When Pt substituting for Pd (next to 8 Ag and 4 Pd) in Pd4Ag5 (C2/m) (1 in 16) is calculated with SG4 (remark: doubtful: it includes the strain energy of another functional's geometry), the ΔE_sub is 0.20 eV. We ran DFT (r2SCAN) on Mn substituting for As (site 3 of 4) in ZnAs2 (P21/c) (1 in 16) and found that its cell length a is 9.390 angstrom, its b lattice parameter is 7.681 angstrom, its unit-cell parameter c is 8.048 angstrom, its average distance from the impurity site to the 4 nearest atoms is 2.618 angstrom and its relative change in mean atomic volume is 0.884 %. We ran HSE06+D3(BJ) on a sheet of WSSe (Pnma) (3 layers) and found that its ionization energy is 5.37 eV. We ran hybrid DFT (HSE06) on B1 Mo1 W1 (P4/mbm) and found that its calculated bandgap energy is 0.00 eV. When nickel monoaluminide(11-20) (P3m1) (6.8 Å slab) is calculated with DFT (PBEsol), the average nearest-neighbor distance is 2.350 angstrom, the slab thickness d between the centres of the outermost atoms is 6.289 angstrom and the smallest interatomic separation is 2.245 angstrom. We ran DFT (LDA) on a K dopant on a Ti site in B11 TiAg (P4/nmm) (site fraction 1/16) and found that its density of states N(E) averaged over approximately E_F ± 0.4 eV is 0.694 states/eV per atom. We ran HSE06+D3 on a free-standing 2D crystal of As2 Se1 Te2 (R-3m) (3-layer slab) and found that its cleaving energy is 0.27 J/m². When Sr2NiPt5Ga8 (I4/mmm) (close pair) is calculated with DFT (r2SCAN), the minimum distance between the two nickel atoms is 2.509 angstrom. We ran DFT (LDA) on a Bi dopant on a Pb site (site 1 of 5) in Pb5 S5 Se2 Sn2 (Cm) (site fraction 1/15) (remark: doubtful: it includes the strain energy of another functional's geometry) and found that its ΔE_sub is 0.91 eV. When a free-standing 2D crystal of Mo1 S6 Sn1 W1 (Cm) (1-layer slab) is calculated with rVV10, the ionization energy is 5.91 eV. When a Co dopant on a Ti site (site 1 of 2) in barium titanate (C2221) (site fraction 1/6) is calculated with r2SCAN+rVV10, the total spin moment per cell is 4.997 μ_B and the maximum site-projected spin moment is 3.249 μ_B. We ran DFT (PBEsol) on a (100) thin film of P4 S1 Y5 (~9 Å slab cut parallel to {310} of the cubic parent structure, with La occupying the outermost Y sites) and found that its calculated bandgap energy is 0.00 eV.